First-principles data

Formula, Space group, Functional, Computed minimum direct band gap [eV]
tetragonal Ba4PdSb2, "I-42d, tetragonal", HSE06, 0.86